| crystal | symmetry | method | cell volume per atom [A^3/atom] |
|---|---|---|---|
| SiGe | P-3m1, no. 164 | PBEsol | 21.4 |